First-principles data

Y2Na2S2TeSe [Amm2] | r²SCAN+D3(BJ) | average volume per atom 25 Å³/atom